With r2SCAN, we obtain for a (331)-oriented surface of cubic ZrWTc$_{2}$ (Fm$\bar{3}$m) a vacuum work function of 3.99 eV. With r2SCAN, we obtain for the (100) surface of Fe2MnGa (I4/mmm) a vacuum work function of 4.01 eV. With r2SCAN, we obtain for a (101)-oriented surface of tetragonal HfMn$_{2}$Ga$_{5}$ (I4/mmm) a vacuum work function of 4.40 eV. Calculations on the (10-11) surface of kagome Fe3Sn2 (R-3m) with r²SCAN+rVV10 yield a vacuum work function of 4.63 eV. Calculations on a (110)-oriented surface of cubic MnGa$_{4}$ (Im$\bar{3}$m) with r2SCAN yield a vacuum work function of 3.90 eV. With r2SCAN, we obtain for a (112)-oriented surface of tetragonal FePd$_{6}$Au (P4/mmm) a vacuum work function of 5.03 eV. With r2SCAN, we obtain for a (130) slab of YMn2B6 (Immm, #71) a vacuum work function of 3.97 eV. With r2SCAN, we obtain for a (013)-oriented surface of orthorhombic TaFeGe (Pnma) a vacuum work function of 4.40 eV.